Relaxed structures from a DFT study of interstitial H near the interface of orthorhombic Hf0.5Zr0.5O2(100) on amorphous SiO2

They can include metastable forms and reference structures, such as a clean host or a free molecule. Learned potentials proposed many of the starting structures, and made any amorphous part.

A periodic cell (HHf25O174Si37Zr25, charge +1), relaxed in r2SCAN:
262
Lattice="11.3069 0 0 0.0483 11.343 0 0 0 25.8547" pbc="T T T"
O 2.856 5.961 0.137
O 11.175 10.222 0.056
O 6.727 0.999 0.18
O 4.939 7.608 0.21
O 7.256 8.794 0.235
O 9.301 1.811 0.28
O 0.331 6.73 0.298
O 4.868 4.048 0.401
O 2.434 10.871 0.377
Zr 9.114 4.053 0.919
Hf 1.08 4.926 0.943
Zr 2.414 1.781 0.959
Hf 3.543 9.245 1.038
Zr 11.279 8.543 1.185
Zr 4.633 5.788 1.258
Zr 6.829 10.623 1.287
Hf 10.456 0.549 1.443
Hf 5.907 2.709 1.352
Hf 8.214 7.336 1.369
O 8.797 10.679 1.75
O 4.249 1.528 1.788
O 10.919 3.622 1.819
O 6.585 6.129 1.835
O 1.849 8.398 1.878
O 7.691 3.249 2.415
O 5.298 10.028 2.408
O 0.932 1.015 2.476
O 2.03 3.337 2.454
O 8.896 5.537 2.546
O 9.893 7.856 2.537
O 3.206 5.519 2.638
O 4.154 7.849 2.628
O 11.021 10.169 2.725
O 6.486 0.95 2.766
O 0.706 6.069 2.904
O 7.469 8.639 2.928
O 5.292 3.949 3.006
O 9.789 1.56 3.114
O 2.998 10.667 3.052
Zr 4.586 0.449 3.617
Zr 0.27 2.776 3.614
Zr 7.063 5.034 3.614
Zr 2.423 7.274 3.592
Zr 9.252 9.621 3.717
Hf 5.629 8.535 3.934
Hf 7.96 1.745 4.021
Hf 3.434 4.008 3.993
Hf 10.308 6.227 3.972
Hf 1.248 10.822 4.003
O 5.826 6.476 4.438
O 3.51 1.926 4.479
O 10.341 4.171 4.49
O 1.243 8.73 4.501
O 8.115 11.038 4.55
O 7.302 3.477 5.047
O 9.58 8.006 5.011
O 5.062 10.282 5.045
O 0.507 1.216 5.066
O 2.774 5.751 5.102
O 1.687 3.494 5.215
O 8.476 5.737 5.157
O 3.927 8.039 5.237
O 6.201 1.219 5.364
O 10.723 10.295 5.375
O 6.981 8.764 5.604
O 4.681 4.175 5.714
O 0.204 6.46 5.68
O 2.475 11.036 5.733
O 9.197 1.932 5.768
Zr 4.591 6.287 6.237
Zr 2.317 1.753 6.301
Zr 9.144 3.998 6.261
Zr 0.099 8.53 6.272
Zr 6.849 10.812 6.269
Hf 8.125 7.333 6.486
Hf 1.419 5.074 6.626
Hf 3.648 9.654 6.609
Hf 10.388 0.557 6.681
Hf 5.852 2.811 6.654
O 6.448 6.132 7.043
O 10.996 3.943 7.129
O 1.928 8.559 7.148
O 4.161 1.627 7.212
O 8.635 10.838 7.247
O 9.859 7.921 7.576
O 0.855 1.075 7.652
O 7.639 3.356 7.683
O 3.19 5.622 7.697
O 5.411 10.188 7.706
O 8.816 5.619 7.768
O 4.314 7.929 7.794
O 2.042 3.364 7.908
O 6.522 1.098 8.07
O 10.943 10.217 8.081
O 7.476 8.451 8.159
O 0.801 6.284 8.263
O 9.784 1.79 8.413
O 5.289 3.909 8.405
O 3.06 10.723 8.437
Zr 0.247 2.854 8.91
Zr 6.971 5.166 8.858
Zr 2.555 7.419 8.862
Zr 9.032 9.631 8.893
Zr 4.702 0.569 9.023
Hf 10.273 6.408 9.037
Hf 5.671 8.617 9.209
Hf 7.976 1.913 9.269
Hf 1.191 10.745 9.323
Hf 3.519 4.056 9.367
O 5.737 6.566 9.623
O 10.344 4.339 9.721
O 1.276 8.692 9.748
O 3.585 2.008 9.924
O 0.502 1.206 10.182
O 9.819 8.169 10.151
O 8.662 11.314 10.157
O 2.7 5.858 10.269
O 8.448 6.076 10.287
O 7.425 3.692 10.36
O 5.189 10.323 10.415
O 3.974 8.143 10.475
O 7.404 9.092 10.491
O 1.633 3.539 10.599
O 6.302 1.292 10.692
O 11.298 6.406 10.924
O 4.623 4.41 11.047
O 11.142 10.321 11.006
O 2.555 11.036 11.064
O 9.136 2.386 11.307
Zr 9.204 4.498 11.412
Zr 2.243 1.646 11.495
Zr 4.531 6.332 11.47
Hf 8.401 7.696 11.63
Zr 0.297 8.384 11.621
Hf 10.077 0.564 11.732
Zr 6.837 10.714 11.69
Hf 1.354 5.255 11.802
O 6.515 6.749 12.045
Hf 7.055 2.441 12.226
Hf 3.605 9.668 12.213
O 2.08 8.474 12.286
O 10.906 4.134 12.521
O 0.399 1.632 12.639
O 7.913 0.686 12.655
O 9.825 8.689 12.757
O 2.984 6.031 12.878
O 8.996 6.152 12.9
O 7.227 8.931 13.04
O 3.37 1.46 13.091
O 5.234 10.933 13.079
O 7.737 4.125 13.25
O 4.72 8.043 13.179
Si 0.289 3.01 13.444
O 1.827 3.635 13.388
O 0.669 6.504 13.398
Si 6.258 7.677 13.403
O 10.108 11.148 13.526
O 5.766 2.08 13.648
Si 4.652 0.917 13.907
H 4.981 3.458 14.047
O 2.837 10.253 14.021
O 4.372 4.221 14.145
Si 8.061 5.518 14.094
Si 10.128 9.659 14.065
Si 2.075 6.565 14.193
O 0.348 9.253 14.41
O 6.873 6.616 14.496
Si 2.883 3.979 14.679
O 10.955 2.852 14.865
O 2.464 7.859 15.022
Si 1.891 9.372 14.97
O 9.054 9.405 15.234
O 2.269 5.342 15.26
O 4.456 0.88 15.533
O 8.841 5.247 15.469
O 2.672 2.744 15.69
O 0.253 0.449 15.948
Si 10.934 1.904 16.173
Si 3.893 2.058 16.517
O 1.755 9.817 16.533
O 9.378 1.748 16.556
O 4.932 3.299 16.725
O 9.743 7.416 16.728
Si 9.239 8.948 16.777
Si 9.459 5.843 16.857
Si 0.525 10.679 17.12
O 10.795 5.027 17.219
O 0.452 2.649 17.338
O 7.399 3.139 17.447
O 10.45 9.846 17.375
O 7.819 9.096 17.568
Si 8.621 2.216 17.904
Si 5.951 3.634 17.931
O 3.472 1.556 17.998
O 8.52 5.586 18.118
Si 11.048 3.784 18.234
O 6.011 5.2 18.366
O 0.811 0.086 18.509
O 8.086 0.899 18.656
O 9.675 3.09 18.79
Si 7.088 8.89 19.026
Si 7.32 5.82 19.145
O 5.502 2.711 19.179
O 5.462 8.983 19.208
O 0.696 4.22 19.43
Si 4.153 1.859 19.452
O 7.381 7.382 19.502
O 1.239 6.839 19.676
Si 8.451 0.076 19.997
O 0.59 9.359 19.953
O 7.736 9.999 20.007
Si 0.324 10.939 19.96
O 4.573 0.473 20.141
O 10.069 11.194 20.102
Si 1.166 5.393 20.407
O 3.064 8.645 20.411
O 3.257 2.657 20.55
O 7.51 5.003 20.521
Si 1.513 8.195 20.53
Si 4.664 8.72 20.619
O 2.642 5.125 20.982
O 1.007 0.379 21.151
O 8.031 0.985 21.237
O 5.085 4.367 21.292
O 5.181 7.373 21.358
Si 3.567 3.936 21.526
Si 4.656 0.095 21.721
O 0.161 5.488 21.674
O 5.039 9.872 21.698
Si 6.594 4.589 21.789
O 0.979 7.946 22.048
O 3.262 0.344 22.445
Si 7.233 1.627 22.447
O 7.188 3.23 22.396
O 5.754 0.987 22.499
Si 1.69 0.604 22.582
Si 0.414 6.618 22.811
O 6.522 5.762 22.905
Si 5.462 6.989 22.907
O 3.36 3.705 23.119
O 1.411 2.091 23.162
O 4.084 6.64 23.66
O 10.367 6.74 23.672
O 6.15 8.218 23.73
O 1.191 10.878 23.685
O 8.07 1.289 23.797
O 1.593 6.223 23.827
Si 2.503 2.811 24.159
Si 2.81 6.911 24.65
O 3.313 1.691 24.983
O 2.65 8.439 25.159
Si 5.87 8.647 25.241
Si 7.92 1.825 25.287
Si 10.176 6.394 25.255
Si 1.122 11.052 25.271
O 1.854 3.525 25.515
O 10.682 4.746 25.51
O 7.431 3.332 25.631
O 5.197 10.066 25.644
O 0.581 1.177 25.8
O 8.629 5.839 25.793
O 9.67 7.937 25.849

A periodic cell (HHf25O174Si37Zr25, charge -1), relaxed in r2SCAN:
262
Lattice="11.3069 0 0 0.0483 11.343 0 0 0 25.8547" pbc="T T T"
O 9.688 7.986 0.001
O 11.191 10.263 0.025
O 6.734 1.057 0.151
O 2.876 6.001 0.162
O 4.943 7.642 0.222
O 7.264 8.833 0.241
O 9.309 1.875 0.272
O 0.347 6.777 0.309
O 4.877 4.11 0.394
O 2.448 10.917 0.365
Zr 9.114 4.117 0.946
Zr 2.421 1.84 0.953
Hf 1.093 4.971 0.957
Hf 3.557 9.304 1.075
Zr 11.3 8.602 1.19
Zr 4.647 5.832 1.3
Zr 6.84 10.686 1.276
Hf 10.467 0.608 1.437
Hf 5.91 2.773 1.358
Hf 8.233 7.394 1.396
O 8.805 10.735 1.727
O 4.254 1.583 1.762
O 10.919 3.673 1.815
O 6.603 6.187 1.843
O 1.866 8.435 1.874
O 7.693 3.311 2.421
O 2.03 3.408 2.429
O 5.32 10.075 2.397
O 0.946 1.083 2.453
O 8.904 5.604 2.568
O 9.917 7.92 2.554
O 6.484 1.015 2.738
O 3.209 5.578 2.665
O 4.164 7.908 2.652
O 11.041 10.232 2.681
O 0.705 6.112 2.921
O 7.488 8.676 2.948
O 5.292 4.024 2.992
O 3.014 10.709 3.01
O 9.79 1.612 3.101
Zr 4.601 0.502 3.624
Zr 0.268 2.848 3.622
Zr 2.432 7.324 3.631
Zr 7.069 5.111 3.652
Zr 9.28 9.69 3.73
Hf 7.953 1.808 4.024
Hf 3.435 4.075 4.028
Hf 10.314 6.295 4.017
Hf 5.656 8.585 3.962
Hf 1.262 10.879 3.985
O 3.496 1.983 4.438
O 5.825 6.525 4.447
O 10.334 4.232 4.499
O 1.247 8.788 4.488
O 8.095 11.094 4.512
O 0.511 1.28 5.028
O 5.069 10.333 5.024
O 7.301 3.553 5.055
O 2.76 5.811 5.129
O 9.577 8.087 5.051
O 1.685 3.553 5.224
O 8.48 5.825 5.201
O 6.191 1.291 5.329
O 3.947 8.077 5.251
O 10.726 10.377 5.273
O 4.691 4.245 5.709
O 0.194 6.513 5.708
O 6.968 8.803 5.657
O 2.484 11.079 5.7
O 9.172 2.004 5.752
Zr 2.31 1.801 6.297
Zr 9.115 4.08 6.306
Zr 4.584 6.345 6.296
Zr 0.087 8.625 6.288
Zr 6.861 10.886 6.297
Hf 10.369 0.625 6.628
Hf 8.129 7.42 6.592
Hf 3.65 9.675 6.618
Hf 5.868 2.876 6.673
Hf 1.376 5.133 6.676
O 10.962 3.961 7.15
O 6.448 6.21 7.078
O 1.933 8.552 7.127
O 4.148 1.726 7.165
O 8.688 10.817 7.163
O 0.839 1.118 7.602
O 9.902 7.946 7.637
O 7.639 3.426 7.719
O 3.167 5.651 7.703
O 5.409 10.232 7.654
O 8.796 5.684 7.82
O 4.281 7.982 7.847
O 11.04 10.212 7.84
O 2.003 3.39 7.932
O 6.54 1.156 7.976
O 0.771 6.254 8.344
O 7.513 8.555 8.309
O 9.772 1.741 8.418
O 5.25 3.937 8.423
O 3.066 10.808 8.364
Zr 6.962 5.221 8.93
Zr 2.537 7.419 8.927
Zr 9.219 9.719 8.909
Zr 4.754 0.646 8.971
Zr 0.188 2.882 8.965
Hf 10.215 6.418 9.189
Hf 1.23 10.811 9.167
Hf 5.695 8.711 9.287
Hf 7.942 1.929 9.366
Hf 3.434 4.052 9.367
O 5.69 6.617 9.611
O 1.216 8.761 9.656
O 10.312 4.34 9.803
O 3.514 1.957 9.961
O 8.283 11.272 9.963
O 0.614 1.202 10.124
O 9.589 8.139 10.232
O 2.759 5.824 10.278
O 5.148 10.474 10.256
O 7.311 3.697 10.414
O 8.451 5.959 10.366
O 10.714 10.368 10.381
O 3.917 8.195 10.54
O 6.191 1.46 10.637
O 1.607 3.546 10.623
O 7 8.96 10.929
O 11.329 6.533 11.007
O 4.635 4.241 11.067
O 2.299 10.848 11.117
O 9.177 2.21 11.151
Zr 2.193 1.549 11.516
Zr 9.049 4.3 11.512
Zr 4.629 6.389 11.523
Zr 0.097 8.639 11.458
Hf 10.02 0.422 11.682
Zr 6.747 10.972 11.688
Hf 1.294 5.29 11.851
Hf 8.1 7.515 11.892
O 6.484 6.193 12.011
Hf 5.922 3.076 12.135
O 1.814 8.226 12.283
Hf 3.385 9.45 12.288
O 10.891 4.013 12.498
O 0.29 1.494 12.633
O 8.474 11.14 12.596
O 3.062 5.833 12.862
O 9.849 8.197 12.887
O 3.485 1.061 12.982
O 8.82 5.821 13.014
O 10.977 10.338 12.961
O 4.684 7.809 13.108
O 5.157 10.421 13.095
O 6.101 1.288 13.154
O 1.913 3.312 13.271
O 7.461 3.833 13.252
Si 0.299 2.902 13.407
O 7.264 8.323 13.531
O 4.566 3.451 13.626
Si 4.796 0.536 13.786
O 0.825 5.876 13.768
Si 10.32 9.28 14.016
Si 7.748 5.236 14.112
O 2.705 9.871 14.148
Si 5.956 7.651 14.176
Si 2.301 6.141 14.325
Si 3.175 3.536 14.395
O 6.436 6.091 14.577
O 0.296 8.724 14.824
O 11.054 2.72 14.87
O 9.201 9.623 15.141
O 2.884 4.903 15.204
O 2.55 7.465 15.194
Si 1.874 8.945 15.157
O 4.758 0.687 15.419
H 5.529 8.26 15.442
O 2.85 2.369 15.484
O 8.614 5.044 15.483
O 0.365 0.311 15.972
Si 11.068 1.787 16.184
Si 4.092 1.843 16.369
O 9.518 7.373 16.465
O 9.511 1.593 16.585
O 5.042 3.167 16.55
Si 9.225 8.964 16.633
Si 9.374 5.781 16.706
O 1.796 9.568 16.678
O 10.766 5.001 17.018
Si 0.564 10.508 17.134
O 0.54 2.639 17.318
O 7.491 3.087 17.317
O 7.803 9.169 17.441
O 10.465 9.703 17.398
Si 8.692 2.174 17.845
Si 6.032 3.593 17.752
O 3.669 1.403 17.881
Si 11.064 3.822 18.102
O 8.629 5.585 18.119
O 6.086 5.168 18.159
O 0.886 11.329 18.499
O 8.067 0.938 18.664
O 9.725 3.095 18.703
Si 7.081 8.926 18.9
Si 7.332 5.82 19.01
O 5.565 2.752 19.054
O 5.465 9.072 19.184
Si 4.255 1.851 19.342
O 0.644 4.357 19.316
O 7.308 7.392 19.31
O 1.28 6.916 19.686
O 7.791 9.966 19.919
Si 8.444 0.073 19.971
Si 0.318 10.959 19.966
O 4.717 0.535 20.135
O 0.545 9.381 20.088
O 10.07 11.265 20.071
O 3.294 2.659 20.389
O 7.468 5.067 20.428
Si 1.156 5.446 20.359
O 3.084 8.745 20.411
Si 1.55 8.246 20.577
Si 4.692 8.8 20.607
O 2.623 5.095 20.905
O 0.984 0.45 21.133
O 5.073 4.373 21.202
O 7.981 0.901 21.255
O 5.188 7.444 21.347
Si 3.563 3.909 21.424
Si 4.689 0.165 21.717
Si 6.576 4.621 21.696
O 0.182 5.53 21.656
O 5.071 9.939 21.702
O 1.083 7.942 22.103
O 7.211 3.26 22.267
O 3.259 0.421 22.36
Si 7.236 1.665 22.431
Si 1.688 0.659 22.558
O 5.745 1.058 22.552
O 6.499 5.773 22.835
Si 0.461 6.62 22.832
Si 5.46 7.02 22.893
O 3.368 3.675 23.021
O 1.391 2.139 23.142
O 4.086 6.669 23.649
O 10.406 6.773 23.68
O 6.165 8.221 23.743
O 1.227 10.924 23.667
O 8.094 1.396 23.78
O 1.62 6.197 23.856
Si 2.505 2.853 24.129
Si 2.827 6.94 24.671
O 3.306 1.728 24.95
O 2.659 8.471 25.155
Si 7.929 1.898 25.284
Si 10.195 6.441 25.271
Si 5.876 8.673 25.253
Si 1.14 11.098 25.258
O 1.872 3.586 25.482
O 10.689 4.795 25.519
O 7.437 3.401 25.634
O 5.205 10.1 25.63
O 0.592 1.224 25.777
O 8.643 5.896 25.805

A periodic cell (HHf25O174Si37Zr25, charge -1), relaxed in r2SCAN:
262
Lattice="11.3069 0 0 0.0483 11.343 0 0 0 25.8547" pbc="T T T"
O 9.705 7.979 0.001
O 11.201 10.261 0.037
O 6.748 1.062 0.148
O 2.89 6.013 0.097
O 9.325 1.86 0.243
O 4.962 7.658 0.203
O 7.285 8.841 0.242
O 0.38 6.786 0.278
O 4.897 4.113 0.373
O 2.461 10.927 0.351
Zr 9.142 4.11 0.936
Zr 2.434 1.835 0.951
Hf 1.129 4.996 0.977
Hf 3.576 9.315 1.063
Zr 11.317 8.593 1.189
Hf 5.926 2.777 1.344
Zr 4.657 5.844 1.259
Zr 6.86 10.694 1.273
Hf 10.479 0.605 1.433
Hf 8.246 7.387 1.388
O 8.821 10.734 1.729
O 4.274 1.585 1.757
O 10.946 3.672 1.813
O 6.614 6.183 1.826
O 1.89 8.435 1.856
O 7.711 3.304 2.409
O 2.047 3.385 2.443
O 5.342 10.068 2.389
O 0.962 1.069 2.451
O 3.188 5.562 2.591
O 8.919 5.596 2.563
O 4.19 7.891 2.63
O 9.932 7.913 2.55
O 6.504 1.012 2.734
O 11.057 10.226 2.681
O 0.711 6.12 2.898
O 7.512 8.668 2.945
O 5.308 4.03 2.972
O 3.037 10.703 2.994
O 9.808 1.614 3.093
Zr 4.625 0.495 3.616
Zr 0.288 2.838 3.618
Zr 7.09 5.102 3.636
Zr 2.458 7.322 3.611
Zr 9.301 9.68 3.726
Hf 5.68 8.577 3.946
Hf 7.975 1.801 4.019
Hf 3.456 4.068 3.993
Hf 10.328 6.292 4.011
Hf 1.286 10.87 3.976
O 3.531 1.978 4.434
O 5.85 6.519 4.427
O 10.368 4.232 4.498
O 1.268 8.782 4.469
O 8.124 11.087 4.509
O 0.539 1.268 5.024
O 7.329 3.544 5.04
O 5.103 10.323 5.013
O 2.793 5.796 5.073
O 9.604 8.079 5.05
O 1.714 3.54 5.215
O 8.508 5.815 5.199
O 3.961 8.074 5.218
O 6.217 1.274 5.325
O 10.753 10.37 5.271
O 6.996 8.79 5.649
O 9.206 1.997 5.745
O 4.722 4.228 5.676
O 0.235 6.513 5.682
O 2.523 11.074 5.687
Zr 2.344 1.792 6.286
Zr 9.15 4.071 6.303
Zr 4.62 6.332 6.261
Zr 0.111 8.618 6.277
Zr 6.897 10.871 6.291
Hf 10.411 0.624 6.626
Hf 1.403 5.121 6.643
Hf 8.159 7.409 6.597
Hf 3.696 9.668 6.595
Hf 5.894 2.868 6.652
O 10.997 3.945 7.149
O 6.484 6.187 7.059
O 1.97 8.566 7.1
O 4.175 1.713 7.178
O 8.724 10.822 7.165
O 0.88 1.108 7.597
O 3.187 5.646 7.633
O 9.939 7.937 7.635
O 5.441 10.226 7.646
O 7.675 3.404 7.698
O 8.831 5.675 7.836
O 4.351 7.957 7.782
O 11.077 10.206 7.832
O 2.043 3.37 7.922
O 6.579 1.139 7.974
O 0.787 6.247 8.3
O 7.553 8.556 8.296
O 9.824 1.732 8.426
O 5.275 3.928 8.372
O 3.109 10.785 8.378
Zr 6.984 5.196 8.907
Zr 2.576 7.429 8.856
Zr 9.257 9.716 8.893
Zr 4.8 0.623 8.967
Zr 0.245 2.873 8.97
Hf 10.284 6.404 9.196
Hf 1.27 10.774 9.17
Hf 5.716 8.69 9.283
Hf 7.986 1.911 9.351
Hf 3.464 4.005 9.355
O 5.773 6.602 9.622
O 1.22 8.727 9.628
O 10.349 4.34 9.803
O 8.354 11.269 9.984
O 0.699 1.183 10.112
O 3.584 1.913 10.051
O 2.768 5.798 10.15
O 9.65 8.136 10.232
O 5.226 10.464 10.248
O 7.376 3.683 10.387
O 8.463 5.962 10.4
O 3.908 8.179 10.397
O 10.752 10.355 10.374
O 6.256 1.442 10.631
O 1.658 3.516 10.627
O 4.794 4.261 10.937
O 7.074 8.941 10.912
O 0.09 6.545 11.016
O 9.225 2.207 11.152
O 2.231 10.769 11.189
Zr 4.446 6.401 11.392
Zr 2.204 1.48 11.544
Zr 9.101 4.282 11.494
Zr 0.201 8.636 11.456
Hf 10.006 0.389 11.661
Zr 6.748 10.924 11.711
Hf 8.279 7.549 11.814
Hf 1.379 5.282 11.943
Hf 5.936 3.046 12.072
O 6.411 6.381 12.114
O 1.901 8.196 12.3
O 10.918 4.051 12.52
O 0.272 1.486 12.598
O 3.216 5.483 12.614
O 8.479 11.116 12.609
Hf 3.296 9.541 12.671
O 9.916 8.203 12.888
O 8.797 5.815 13.004
O 4.673 7.854 13.024
O 11.003 10.349 12.971
O 3.373 0.66 13.098
O 6.041 1.252 13.106
O 7.445 3.822 13.233
O 5.248 10.34 13.23
O 1.904 3.248 13.268
Si 0.29 2.884 13.379
O 4.508 3.288 13.527
Si 6.119 7.274 13.493
O 7.322 8.301 13.494
Si 4.82 0.477 13.849
O 1.004 5.935 13.824
Si 10.283 9.331 14.024
Si 7.784 5.183 14.129
H 3.387 7.044 14.28
Si 3.165 3.546 14.362
O 6.453 6.066 14.573
O 2.682 9.516 14.555
O 11.007 2.744 14.823
Si 2.288 6.271 14.761
O 0.16 8.816 14.971
O 9.082 9.671 15.07
O 2.9 4.839 15.273
O 2.874 2.341 15.441
O 4.801 0.681 15.472
O 8.627 5.014 15.5
Si 1.651 8.816 15.604
O 0.249 0.364 16
O 1.89 7.266 16.017
Si 11.03 1.875 16.172
Si 4.084 1.851 16.377
O 9.37 7.428 16.434
O 9.475 1.749 16.576
O 5.066 3.151 16.558
Si 9.029 9.017 16.564
Si 9.336 5.836 16.715
O 10.758 5.123 17.035
O 1.533 9.672 16.993
O 0.553 2.757 17.244
Si 0.269 10.638 17.242
O 7.576 9.192 17.325
O 10.174 9.812 17.413
O 7.48 3.095 17.468
Si 5.999 3.594 17.798
O 3.611 1.446 17.89
Si 8.747 2.24 17.92
Si 11.104 3.92 18.079
O 8.58 5.609 18.111
O 6.029 5.178 18.161
O 0.348 0.234 18.566
O 8.29 0.929 18.72
O 9.791 3.187 18.73
Si 6.95 8.951 18.824
Si 7.276 5.848 18.992
O 5.499 2.77 19.093
O 7.217 7.424 19.235
O 5.353 9.104 19.17
O 0.729 4.435 19.267
Si 4.179 1.884 19.365
O 1.307 6.996 19.678
O 7.694 9.97 19.827
Si 8.393 0.03 20.045
O 0.647 9.504 19.957
Si 0.172 11.026 20.069
O 4.628 0.564 20.155
Si 1.185 5.522 20.338
O 3.238 2.709 20.418
O 7.436 5.116 20.418
O 3.074 8.79 20.546
O 9.943 11.072 20.491
Si 1.527 8.33 20.57
Si 4.682 8.852 20.645
O 2.638 5.173 20.925
O 0.925 0.542 21.153
O 7.749 0.888 21.222
O 5.061 4.398 21.223
O 5.232 7.497 21.344
Si 3.543 3.96 21.443
O 0.177 5.592 21.609
Si 4.641 0.208 21.74
Si 6.568 4.654 21.696
O 5.112 10 21.716
O 0.918 8.057 22.053
O 7.21 3.295 22.26
O 3.198 0.39 22.372
Si 7.145 1.702 22.44
Si 1.643 0.693 22.578
O 5.628 1.167 22.595
O 6.511 5.802 22.838
Si 0.417 6.688 22.789
Si 5.487 7.06 22.886
O 3.347 3.724 23.039
O 1.382 2.172 23.175
O 4.103 6.717 23.622
O 10.379 6.761 23.669
O 6.199 8.252 23.738
O 1.174 10.944 23.667
O 8.05 1.401 23.753
O 1.625 6.305 23.773
Si 2.511 2.876 24.147
Si 2.833 6.983 24.63
O 3.319 1.743 24.946
O 2.682 8.507 25.14
Si 5.901 8.693 25.247
Si 7.938 1.898 25.266
Si 10.212 6.436 25.265
Si 1.141 11.101 25.26
O 1.889 3.593 25.511
O 10.717 4.8 25.526
O 7.458 3.403 25.624
O 5.231 10.118 25.627
O 0.601 1.228 25.784
O 8.662 5.888 25.802
